First-principles data

Pd2CuSn4 (space group R-3m), +1.8% shear strain between [0001] and [1-100] by WC => average DOS within approximately ±0.2 eV of the Fermi level 0.374 states/eV per atom, strain energy per atom 0.843 meV/atom, stress in shear 0.722 GPa